Calculations on C₁₀H₁₄MgN₄O₈ (P1̄) (pressurized to 1 GPa) with HSE06+D3 yield a computed band gap E_g of 4.7 eV.